First-principles data

In2AlGa2P3S3 [Pmm2]; hybrid DFT (HSE06) (remark: doubtful: it includes the strain energy of another functional's geometry); ΔE_mix vs. Pmm2 In₂Ga₃P₃S₃ and Pmm2 In₂Al₃P₃S₃: 9.717 meV per atom